First-principles data

* amorphous 23.9Nb2O5–21Al2O3–29TiO2–26.1GeO2 (mol%): r²SCAN+rVV10 (remark: a learned potential made the glass) mean Born charge (Al) 3.18 e, mean Born charge (Ge) 3.82 e, mean Born charge (Nb) 5.63 e, mean Born charge (O) -2.18 e, mean Born charge (Ti) 4.70 e
* amorphous Ta74Al16Zr10 oxide: r²SCAN+rVV10 (remark: a learned potential made the glass) mean Born charge (Al) 3.31 e, mean Born charge (O) -2.39 e, mean Born charge (Ta) 5.97 e, mean Born charge (Zr) 5.31 e
* amorphous 12.2Sc2O3–22Al2O3–65.8SiO2 (mol%): r²SCAN+rVV10 (remark: a learned potential made the glass) mean Born charge (Al) 2.78 e, mean Born charge (O) -1.79 e, mean Born charge (Sc) 3.36 e, mean Born charge (Si) 3.23 e
* amorphous 78ZnO–18.9Al2O3–3In2O3 (mol%): r²SCAN+rVV10 (remark: a learned potential made the glass) mean Born charge (Al) 2.67 e, mean Born charge (In) 3.12 e, mean Born charge (O) -1.94 e, mean Born charge (Zn) 2.05 e
* a-Ge43Si19Te38: r²SCAN+rVV10 (remark: a learned potential made the glass) mean Born charge (Ge) 1.01 e, mean Born charge (Si) 0.85 e, mean Born charge (Te) -1.57 e
* amorphous Zn54In46 oxide: r²SCAN+rVV10 (remark: a learned potential made the glass) mean Born charge (In) 3.20 e, mean Born charge (O) -2.12 e, mean Born charge (Zn) 2.11 e
* a-Ge28As26Sb15Se31: r²SCAN+rVV10 (remark: a learned potential made the glass) mean Born charge (As) -0.52 e, mean Born charge (Ge) 1.82 e, mean Born charge (Sb) 1.72 e, mean Born charge (Se) -2.09 e
* amorphous 78ZnO–22In2O3 (mol%): r²SCAN+rVV10 (remark: a learned potential made the glass) mean Born charge (In) 3.18 e, mean Born charge (O) -2.12 e, mean Born charge (Zn) 2.11 e
* a-B63H30N7 (density 1.746 g/cm³): r²SCAN+rVV10 (remark: a learned potential made the glass) mean Born charge (B) 0.25 e, mean Born charge (H) -0.12 e, mean Born charge (N) -1.89 e
* a-Si47Te27Se26: r²SCAN+rVV10 (remark: a learned potential made the glass) mean Born charge (Se) -1.42 e, mean Born charge (Si) 1.30 e, mean Born charge (Te) -0.91 e
* amorphous 90.7SiO2–9.3B2O3 (mol%): r²SCAN+rVV10 (remark: a learned potential made the glass; the cells have voids) mean Born charge (B) 2.23 e, mean Born charge (O) -1.59 e, mean Born charge (Si) 3.21 e
* a-Ge29S64Te7: r²SCAN+rVV10 (remark: a learned potential made the glass) mean Born charge (Ge) 2.49 e, mean Born charge (S) -1.19 e, mean Born charge (Te) 0.45 e
* a-SiO0.8N0.8: r²SCAN+rVV10 (remark: a learned potential made the glass) mean Born charge (N) -2.18 e, mean Born charge (O) -1.85 e, mean Born charge (Si) 3.23 e
* a-As32Si25Te43: r²SCAN+rVV10 (remark: a learned potential made the glass) mean Born charge (As) -0.05 e, mean Born charge (Si) 1.72 e, mean Born charge (Te) -0.91 e
* amorphous 92.5HfO2–7.5La2O3 (mol%): r²SCAN+rVV10 (remark: a learned potential made the glass) mean Born charge (Hf) 4.92 e, mean Born charge (La) 4.31 e, mean Born charge (O) -2.50 e
* a-Si0.68B0.32O0.736N0.736: r²SCAN+rVV10 (remark: a learned potential made the glass) mean Born charge (B) 2.06 e, mean Born charge (N) -2.09 e, mean Born charge (O) -1.78 e, mean Born charge (Si) 3.25 e
* amorphous 67SiO2–11.7K2O–21.2CaO (mol%): r²SCAN+rVV10 (remark: a learned potential made the glass; the cells have voids) mean Born charge (Ca) 2.27 e, mean Born charge (K) 1.17 e, mean Born charge (O) -1.67 e, mean Born charge (Si) 3.02 e
* amorphous 43.7SiO2–41.4ZrO2–14.9La2O3 (mol%): r²SCAN+rVV10 (remark: a learned potential made the glass) mean Born charge (La) 4.16 e, mean Born charge (O) -2.19 e, mean Born charge (Si) 3.37 e, mean Born charge (Zr) 4.82 e
* amorphous 62.6Al2O3–27.6HfO2–9.8SrO (mol%): r²SCAN+rVV10 (remark: a learned potential made the glass) mean Born charge (Al) 2.82 e, mean Born charge (Hf) 4.50 e, mean Born charge (O) -1.99 e, mean Born charge (Sr) 2.51 e
* amorphous 80.2La2O3–8.5Ta2O5–11.3HfO2 (mol%): r²SCAN+rVV10 (remark: a learned potential made the glass) mean Born charge (Hf) 4.82 e, mean Born charge (La) 4.07 e, mean Born charge (O) -2.62 e, mean Born charge (Ta) 5.53 e
* a-Ge35Sn15Te35Se15: r²SCAN+rVV10 (remark: a learned potential made the glass) mean Born charge (Ge) 2.07 e, mean Born charge (Se) -2.79 e, mean Born charge (Sn) 3.44 e, mean Born charge (Te) -2.38 e
* a-Al0.55Si0.45O0.827N0.599: r²SCAN+rVV10 (remark: a learned potential made the glass) mean Born charge (Al) 2.77 e, mean Born charge (N) -2.25 e, mean Born charge (O) -1.93 e, mean Born charge (Si) 3.17 e
* amorphous 74ZnO–26GeO2 (mol%): r²SCAN+rVV10 (remark: a learned potential made the glass) mean Born charge (Ge) 3.30 e, mean Born charge (O) -1.92 e, mean Born charge (Zn) 2.10 e
* amorphous La52Al48 oxynitride with 18% N: r²SCAN+rVV10 (remark: a learned potential made the glass) mean Born charge (Al) 2.54 e, mean Born charge (La) 3.99 e, mean Born charge (N) -2.70 e, mean Born charge (O) -2.32 e